Cd3STe2 (Cm)
functional: DFT-r2SCAN
shortest distance from S to its first shell of neighbours: 2.555 Å
longest distance from S to its first shell of neighbours: 2.634 Å

monoclinic MgCd3S2Se2 (Cm)
functional: DFT-PBEsol
shortest distance from S to its first shell of neighbours: 2.480 Å
longest distance from S to its first shell of neighbours: 2.561 Å

monoclinic Sb4S2TeSeI4 (Pm)
functional: PBE+D3(BJ)
shortest distance from S to its first shell of neighbours: 2.498 Å
longest distance from S to its first shell of neighbours: 2.709 Å

monoclinic BiVS4 (P2/m)
functional: PBE+D3(BJ)
shortest distance from S to its first shell of neighbours: 2.331 Å
longest distance from S to its first shell of neighbours: 2.398 Å

monoclinic Pd2SeS3 (Pc)
functional: rev-vdW-DF2
shortest distance from S to its first shell of neighbours: 2.099 Å
longest distance from S to its first shell of neighbours: 2.347 Å

monoclinic Hf4SSe6Te (Pm)
functional: PBE+D3(BJ)
shortest distance from S to its first shell of neighbours: 2.538 Å
longest distance from S to its first shell of neighbours: 2.543 Å

monoclinic SrC2N2S2 (C2/c)
functional: DFT-r2SCAN
shortest distance from S to its first shell of neighbours: 1.617 Å
longest distance from S to its first shell of neighbours: 1.617 Å

monoclinic PtSn2Nb2S10 (Cm), shear strain of +1.5% between the [001] and [010] directions
functional: PBE+D3(BJ)
shortest distance from S to its first shell of neighbours: 2.310 Å

monoclinic bismuth disulfide (BiS2) (C2/m)
functional: PBE+D3(BJ)
shortest distance from S to its first shell of neighbours: 2.053 Å
longest distance from S to its first shell of neighbours: 2.827 Å

monoclinic TiMo2SnS8 (C2/m)
functional: DFT-r2SCAN
shortest distance from S to its first shell of neighbours: 2.405 Å
longest distance from S to its first shell of neighbours: 2.613 Å

Sb4S3Te3 (C2/m)
functional: PBE+D3(BJ)
shortest distance from S to its first shell of neighbours: 2.598 Å
longest distance from S to its first shell of neighbours: 3.100 Å

monoclinic Sn2PtS5Se (Cm)
functional: PBE+D3(BJ)
shortest distance from S to its first shell of neighbours: 2.390 Å
longest distance from S to its first shell of neighbours: 2.606 Å